| Compound | Symmetry | Case | Theory | Result |
|---|---|---|---|---|
| RbAg3Cl4 | Pm-3m | - | DFT (PBEsol) | E_form -0.68 eV per atom |
| Cs₂NaYBr₆ | Fm-3m | with the lattice vectors of Cs₂NaYCl₆ | DFT (PBEsol) | CBM effective mass 0.81 m0 |
| Al₃AsSb₂ | P3m1 | -1.5% strain applied along the [0001] axis | DFT (PBEsol) | lattice parameter along the a axis 4.263 Å; c-axis lattice parameter 10.26 Å; crystallographic density Dx 4.106 g/cm3; average nearest-neighbor distance 2.557 Å; minimum first-shell coordination distance d_min of Al 2.452 Å; d_max from Al to its first coordination shell 2.646 Å |
| NiCuSn | P3m1 | - | r2SCAN meta-GGA | bulk modulus B0 104 GPa |